{"compound": "the gas-phase reaction Si(CH3)2(N(CH3)2)2 + HOSiH2OSiH2OH → Si(CH3)2(N(CH3)2)(OSiH2OSiH2OH) + HN(CH3)2", "system": "path: proton relay through the neighboring OH; second reactant: a molecular model of a pair of neighbouring silanols; surface modeled: silica", "method": "PW6B95-D3(BJ)//ωB97X-D3(BJ)", "remark": "not checked against measurements; the direct proton transfer may be lower; a far lower saddle may exist", "activation enthalpy at 298 K (from separated reactants, singlet path) [kJ/mol]": 63.1}